Formula	Symmetry	Case	Method	Remark	Top optical phonon [cm-1]
LiNbO3-type lithium tantalate	-	[0001] axis strained by +3%, remaining dimensions unchanged	PBEsol	without LO-TO splitting	886
lanthanum indate	P63/mmc, no. 194	-	MACE-MPA-0 (machine-learned potential)	without LO-TO splitting	614
Ge3S2SeTe3	R3	on the lattice of Hf3S2SeTe3	r²SCAN+rVV10	without LO-TO splitting	262
Mo2Rh	Fd-3m, no. 227	-	PBEsol	without LO-TO splitting	289
Fe5Ni	P4/mmm, no. 123	uniaxial strain ∥ [001]: -1.5%	PBEsol	not the ground state; without LO-TO splitting	347
CoIrGe2	Pmc21	-	PBEsol	without LO-TO splitting	295
Mg2SnGeAs4	I-4, no. 82	in the Cd2SnGeAs4 lattice	PET-MAD-S 1.6 (machine-learned potential)	without LO-TO splitting	290
BaMg2AgGa	I4mm, no. 107	-	PET-MAD-S 1.6 (machine-learned potential)	without LO-TO splitting	225
BeCdZn3Se5	Imm2, no. 44	-	PBEsol	without LO-TO splitting	493
Rb2SnCl4Br2	I4/mmm, no. 139	-	r2SCAN	without LO-TO splitting	298
Y2Rh3Al	R-3m, no. 166	-	PET-OMat-S (machine-learned potential)	without LO-TO splitting	359
TaRuCo	P63/mmc, no. 194	external pressure of 3 GPa	r2SCAN	without LO-TO splitting	276
GeF4	I-43m	at 6 GPa	rVV10	without LO-TO splitting	720
AcSBr	P4/nmm, no. 129	uniaxial strain ∥ [001]: -1.2%	r2SCAN	without LO-TO splitting	250
PdIn2	Fm-3m, no. 225	-	HSE06	without LO-TO splitting	149
LiVF6	C2/m, no. 12	uniaxial strain ∥ [001]: -1.2%	PBEsol	without LO-TO splitting	674
Ta2ZnAl	Amm2, no. 38	-	r2SCAN	without LO-TO splitting	387
BaCa	Cmmm, no. 65	in the BaSr lattice	WC	without LO-TO splitting	116
Pb4SnSe3Te2	R3m, no. 160	-	PET-OMat-S (machine-learned potential)	without LO-TO splitting	144
PtSi2	Fm-3m	-	PBEsol	without LO-TO splitting	303
LaCu2P2	P-3m1, no. 164	-	PBEsol	without LO-TO splitting	324
NiAg2In	I4/mmm, no. 139	-	HSE06	without LO-TO splitting	176
MgPb2SnSe4	C2/m, no. 12	external pressure of 3 GPa	r2SCAN	without LO-TO splitting	212
Fr2AgSbBr2Cl4	I4/mmm	-	r²SCAN+D4	without LO-TO splitting	247
Cu2Te2S	C2/m, no. 12	+3% (001) biaxial strain, out-of-plane dimension fixed	PBEsol	without LO-TO splitting	264
BaIn2Ga2	I4/mmm, no. 139	-	PET-OMat-S (machine-learned potential)	without LO-TO splitting	188
Ga4BAs5	R3m, no. 160	-	PBEsol	without LO-TO splitting	616
La4SnSe3	I4/mmm, no. 139	uniaxial strain ∥ [100]: -0.8%	MACE-MPA-0 (machine-learned potential)	without LO-TO splitting	165
Cd2BeSSe2	P3m1	-	r2SCAN	without LO-TO splitting	589
fluorite-type PtIn2	-	ε_biax = +1.2% in the (111) plane	LDA	without LO-TO splitting	150
Sn3Si7	I-4m2, no. 119	ε_biax = -1.5% in the (001) plane	r2SCAN	without LO-TO splitting	478
Ge4SSeTe2	R3m	-	PET-OMat-S (machine-learned potential)	without LO-TO splitting	301